With transition-state theory on r2SCAN+rVV10, we obtain for the reaction HfCp(NMe2)3 → C11H22HfN3* + H* (by C-H scission; HfCp(NMe2)3 = (cyclopentadienyl)tris(dimethylamido)hafnium) at a full inhibitor layer of iodoethane (bound by EtI → C2H4* + I* + ½ H2; 2.5 per nm²) on bare Ru(0001) (1.57 nm² cell, gas at 10 Pa) (remark: not checked against measurements; an unconfirmed saddle; with estimated vibrations) a Arrhenius activation energy of the reaction from the adsorbed state (250 °C) of 0.60 eV, a log10 of the prefactor of the reaction from the adsorbed state in s⁻¹ (250 °C) of 8.4, a log10 of the rate constant of the reaction from the adsorbed state in s⁻¹ (250 °C) of 2.6 and a log10 of the reaction probability per collision (250 °C) of -8.6.
Calculations on the reaction acetone → C3H6O* (in which the surface's O-Si bond parts) on a-SiO₂ (4.1 OH/nm²) (lateral cell area 1.45 nm², under 10 Pa of gas) with transition-state theory on rev-vdW-DF2//r2SCAN+rVV10 (remark: this method missed its lab check on sticking probabilities; one patch of a glass that a learned potential made; the slab has a lower form; with estimated vibrations) yield a Arrhenius activation energy of the reaction from the adsorbed state (250 °C) of 2.03 eV, a log10 of the rate constant of the reaction from the adsorbed state in s⁻¹ (250 °C) of -8.2, a log10 of the reverse rate constant in s⁻¹ (250 °C) of -6.2 and a log10 of the reaction probability per collision (250 °C) of -15.8.